First-principles data

Within optB88-vdW//rev-vdW-DF2, COH* dissociation into OH* and C* on Rh(100) (remark: not checked against measurements) is found to have a reaction energy at infinite separation of the adsorbed species of -0.42 eV.
Within optB88-vdW//rev-vdW-DF2, the reaction Ru(PF3)4* → Ru(PF3)3* + PF3* on Al/Ru-terminated RuAl(110) (remark: this method puts whole depositions too far uphill) is found to have a reaction energy at infinite separation of the adsorbed species of -0.78 eV.
CHC(O)CC(O)O(ads) → CHC(O)CCO(ads) + O(ads) on the Ir(100) surface was studied in r²SCAN+rVV10//rev-vdW-DF2 (remark: not checked against measurements), where its reaction energy at infinite separation of the adsorbed species equals 0.43 eV.
Within RPBE//r²SCAN+rVV10, the ligand transfer O* + SOCl2 → O-SOCl* + Cl*, which hands Cl to a top Cu atom (originally bonded to 1 O) on bare Cu2O(111) (1.24 nm² cell) (remark: not checked against measurements; includes a rearrangement of the surface) is found to have an energy change from the separated reactants to the product of -1.46 eV.
The reaction Si-O + H2S → Si-SH + H-O of one molecule with one Si-O bond in non-crystalline SiOCN with 11 atom % H (represented by Si40O40N18C10H14) (one representative 1.66 Å bond in a 120° Si–O–Si linkage, with 2 O, 1 N and 1 C ligands on the attacked Si and 2 Si on the leaving O) was studied in r²SCAN on r²SCAN+rVV10 geometries (remark: the same calculation in r2SCAN+rVV10 missed its lab check on reaction energies; the glass is a bond-switching model; the attacked bond doesn't fully break), where its energy of reaction from the separated gas molecule and glass, negative when energetically favored equals 2.72 eV.
Within rev-vdW-DF2 on r²SCAN+rVV10 geometries, the reaction Ta-N + H2 → Ta-H + H-N of one molecule with one Ta-N bond in Ta3N5 (amorphous) (mean from a sample of 3 typical bonds) (remark: the same calculation in r2SCAN+rVV10 missed its lab check on reaction energies; a learned potential made the glass; the search is unsure in glasses with a metal; many such bonds gave no path; at some sites the attacked bond doesn't fully break) is found to have an energy of reaction from the separated gas molecule and glass, negative when energetically favored of 0.85 eV.
Within rev-vdW-DF2, the reaction CH3CCH2* → CH2CCH2* + H* on Al/Cu-terminated η2-CuAl(001) (axes b < c < a) (remark: not checked against measurements) is found to have a reaction energy at infinite separation of the adsorbed species of -0.35 eV.
the reaction AlH2(acac)* → AlH(acac)* + H* on Co(0001) (acac: acetylacetonate) was studied in rev-vdW-DF2 (remark: this method puts whole depositions too far uphill), where its reaction energy at infinite separation of the adsorbed species equals -0.89 eV.
The reaction Nb-O + NH3 → Nb-NH2 + H-O of one molecule with one Nb-O bond in Nb2O5 (amorphous) (one representative site, d(Nb–O) = 2.05 Å, ∠Nb–O–Nb = 110°, attacked Nb bound to 7 O, leaving O to 2 Nb) was studied in r²SCAN on r²SCAN+rVV10 geometries (remark: the same calculation in r2SCAN+rVV10 missed its lab check on reaction energies; a learned potential made the glass; other bonds change too; the search is unsure in glasses with a metal; the attacked bond doesn't fully break), where its energy of reaction from the separated gas molecule and glass, negative when energetically favored equals 0.52 eV.
Within r²SCAN+rVV10, the etch step (*Ge)GeH(OH)2 → *GeH + Ge(OH)2(g) (Ge(OH)2 leaving) on slab of Ge(111) whose top-layer atoms are each capped with one H (periodic slab with a lateral area of 1.25 nm²) (remark: not checked against measurements) is found to have a ΔE to the adsorbed products, before desorption of 0.65 eV.
The ligand transfer F* + HBr → Br* + HF, which hands Br to a top Zr atom (originally bonded to 5 F and 3 O) on fluorinated monoclinic ZrO2(-111), with 18.0 F per nm² (1.33 nm² cell) was studied in ωB97M-V//r²SCAN+rVV10 (remark: not checked against measurements; the ligand ends on another atom; the starting site has a lower form; the surface is metastable, as it has a lower form), where its ΔE_rxn from the most strongly bound state found to the separated products equals 0.75 eV.
the reaction Si2H6* → 2 SiH3* on Si-terminated IrSi(011) (axes b < a < c) precovered with 2.5 CH2CHCH2 per nm² (1.57 nm² cell) was studied in rev-vdW-DF2 (remark: not checked against measurements; it may split as it lands), where its reaction energy at infinite separation of the adsorbed species equals -2.98 eV.